Calculated properties

## Sr2CuNiCoFeN4 (P1, No. 1)
DFT (r2SCAN) results
E_f: -0.31 eV per atom

## CoRh3O6 (R-3m, No. 166)
r2SCAN+U results
E_f: -1.06 eV per atom

## ScTiSi (P4/nmm)
DFT (r2SCAN) results
E_f: -0.74 eV per atom

## CoScVS4 (P3, No. 143)
r2SCAN+rVV10 results
E_f: -1.32 eV per atom

## BiInNbTe5 (P1, No. 1)
r2SCAN+rVV10 results
E_f: -0.39 eV per atom

## TiIn2Ge (P2_1/c, No. 14)
DFT (r2SCAN) results
E_f: -0.28 eV per atom

## ScIrS3 (Pnma)
r2SCAN+rVV10 results
E_f: -1.23 eV per atom

## AuSnF3 (P-1, No. 2)
r2SCAN+rVV10 results
E_f: -2.06 eV per atom

## InVO4 (I41/a)
DFT (r2SCAN) results
E_f: -2.23 eV per atom

## LuMoGe (Cmcm, No. 63)
DFT (r2SCAN) results
E_f: -0.41 eV per atom

## Al2NbO5 (P-1)
DFT (r2SCAN) results
E_f: -2.99 eV per atom

## SO (R-3, No. 148)
r2SCAN+rVV10 results
E_f: -0.75 eV per atom

## Ta4B3 (Pmmm)
DFT (r2SCAN) results
E_f: -0.75 eV per atom

## Zn3GaN3 (Cmc21)
DFT (r2SCAN) results
E_f: -0.13 eV per atom

## RhZrTe4 (P2/m)
r2SCAN+rVV10 results
E_f: -0.63 eV per atom

## Ca2VWO6 (P21/c)
r2SCAN+U results
E_f: -2.85 eV per atom

## TiMnH (Pmma, No. 51)
DFT (r2SCAN) results
E_f: -0.25 eV per atom

## FeBe2Si (Fm-3m, No. 225)
DFT (r2SCAN) results
E_f: 0.16 eV per atom

## CrVO4-type AlPO4
DFT (r2SCAN) results
E_f: -2.77 eV per atom
experiment: AlPO4 (phase not stated): formation enthalpy = -1733.8 kJ/mol (single crystal, 298 K)

## Rb12GaGe4VS18 (Cm)
r2SCAN+rVV10 results
E_f: -1.18 eV per atom

## Al5B12 (P6/mmm, No. 191)
DFT (r2SCAN) results
E_f: -0.05 eV per atom

## AcMnN2 (I-42d, No. 122)
DFT (r2SCAN) results
E_f: -0.80 eV per atom

## Mg2WSe4 (Pmc2_1, No. 26)
r2SCAN+rVV10 results
E_f: -1.01 eV per atom

## NiIn2Sb3 (Cmc2_1, No. 36)
r2SCAN+rVV10 results
E_f: -0.17 eV per atom